According to r2SCAN, amorphous SiAlOx (Si:Al = 64:36) (remark: a learned potential made the glass) has a static dielectric constant of 4.95.

According to r2SCAN with HSE06's shift, amorphous Si73Al27 oxynitride with 55% N (remark: a learned potential made the glass) has a computed Tauc gap of 4.94 eV and a refractive index at 633 nm of 1.846.

According to r2SCAN+rVV10, amorphous Si-La-O-N (cation ratio Si:La = 66:34, N/(N+O) = 0.15) (remark: a learned potential made the glass) has a density of 4.111 g/cm³, a Young's modulus of 89.0 GPa, a mean coordination of the cations of 5.11, a mean bond length of 2.082 Å and a formation energy of -2.96 eV/atom.

At the r2SCAN+rVV10 level, amorphous C:H (42 at.% H, 1.526 g/cc) (remark: a learned potential made the glass) shows a Young's modulus of 61.7 GPa, a mean coordination of 3.23, a mean bond length of 1.428 Å, a formation energy of 0.0761 eV/atom and a pressure of 1.6 GPa.

At the r2SCAN with HSE06's shift level, amorphous TiNbZrOx (Ti:Nb:Zr = 58:33:9) (remark: a learned potential made the glass) shows a computed Tauc gap of 4.13 eV and a refractive index at 633 nm of 2.346.

According to r2SCAN+rVV10, amorphous titanium germanium oxide (Ti₀.₆₁Ge₀.₃₉O₂) (remark: a learned potential made the glass) has a density of 3.973 g/cm³, a Young's modulus of 94.1 GPa, a mean coordination of the cations of 5.03, a mean bond length of 1.882 Å and a formation energy of -2.66 eV/atom.

According to r2SCAN+rVV10, amorphous As–Sb–Te (50 at.% As, 11 at.% Sb and 39 at.% Te) (remark: a learned potential made the glass) has a density of 5.450 g/cm³, a Young's modulus of 23.1 GPa, a mean coordination of 2.69 and a formation energy of 0.0981 eV/atom.

According to r2SCAN+rVV10, amorphous Sb50Se50 (remark: a learned potential made the glass) has a density of 5.423 g/cm³, a Young's modulus of 21.6 GPa, a mean coordination of 2.66 and a formation energy of -0.128 eV/atom.

According to r2SCAN with HSE06's shift, amorphous Si-B-Al-O-N (cation ratio Si:B:Al = 67:19:14, N/(N+O) = 0.6) (remark: a learned potential made the glass) has a computed Tauc gap of 4.83 eV and a refractive index at 633 nm of 1.799.

According to r2SCAN+rVV10, amorphous ZnSiWSnOx (Zn:Si:W:Sn = 44:30:20:6) (remark: a learned potential made the glass) has a density of 4.913 g/cm³, a Young's modulus of 66.1 GPa, a mean coordination of the cations of 4.49, a mean bond length of 1.865 Å and a formation energy of -2.22 eV/atom.

According to r2SCAN with HSE06's shift, amorphous Ge37Se37Te26 (remark: a learned potential made the glass; this method failed a lab check: Tauc gap, between like materials) has a computed Tauc gap of 0.785 eV.

According to r2SCAN with HSE06's shift, amorphous Ge–Sb–Se–S (16 at.% Ge, 45 at.% Sb, 21 at.% Se and 18 at.% S) (remark: a learned potential made the glass; this method failed a lab check: Tauc gap, between like materials) has a computed Tauc gap of 0.492 eV.

According to r2SCAN with HSE06's shift, amorphous As20Ag18Se62 (remark: a learned potential made the glass) has a refractive index at 1550 nm of 3.637.

According to r2SCAN with HSE06's shift, amorphous Si–Sb–Te (15 at.% Si, 21 at.% Sb and 64 at.% Te) (remark: a learned potential made the glass) has a refractive index at 1550 nm of 3.853.

At the a learned potential level, amorphous SiAlYOx (Si:Al:Y = 44.5:40.5:15) shows a density of 2.943 g/cm³, a number density of 75.05 atoms/nm³ and a mean coordination of the cations of 4.508.

According to r2SCAN+rVV10, amorphous Si69Al24Ca7 oxynitride with 50% N (remark: a learned potential made the glass) has a density of 2.869 g/cm³, a Young's modulus of 155 GPa, a mean coordination of the cations of 4.17, a mean bond length of 1.803 Å and a formation energy of -2.04 eV/atom.

According to r2SCAN+rVV10, amorphous TiPbOx (Ti:Pb = 75:25) (remark: a learned potential made the glass) has a density of 5.407 g/cm³, a Young's modulus of 85.2 GPa, a mean coordination of the cations of 5.80, a mean bond length of 2.114 Å and a formation energy of -2.95 eV/atom.

At the r2SCAN level, amorphous Si₄CN₅ (3.084 g/cc) (remark: a learned potential made the glass) shows a static dielectric constant of 9.51.

According to r2SCAN with HSE06's shift, amorphous PbTiTeOx (Pb:Ti:Te = 50:44:6) (remark: a learned potential made the glass) has a computed Tauc gap of 3.36 eV and a refractive index at 633 nm of 2.370.

According to r2SCAN+rVV10, amorphous Si-Y-O-N (cation ratio Si:Y = 63:37, N/(N+O) = 0.27) (remark: a learned potential made the glass) has a density of 3.746 g/cm³, a Young's modulus of 117 GPa, a mean coordination of the cations of 4.92, a mean bond length of 2.002 Å and a formation energy of -2.77 eV/atom.

At the r2SCAN with HSE06's shift level, amorphous In–Ge–Se (16 at.% In, 38 at.% Ge and 46 at.% Se) (remark: a learned potential made the glass; this method failed a lab check: Tauc gap, between like materials) shows a computed Tauc gap of 0.594 eV.

At the r2SCAN level, amorphous Si-B-O-N (cation ratio Si:B = 95:5, N/(N+O) = 0.05) (remark: a learned potential made the glass) shows a static dielectric constant of 3.99.

At the r2SCAN level, amorphous Fe–Co–B (78 at.% Fe, 12 at.% Co and 10 at.% B) (remark: a learned potential made the glass) shows a density of 7.624 g/cm³, a mean coordination of 12.5, a mean bond length of 2.527 Å and a formation energy of 0.0717 eV/atom.

According to r2SCAN with HSE06's shift, amorphous Ge–As–Te (30 at.% Ge, 33 at.% As and 37 at.% Te) (remark: a learned potential made the glass; this method failed a lab check: Tauc gap, between like materials) has a computed Tauc gap of 0.575 eV.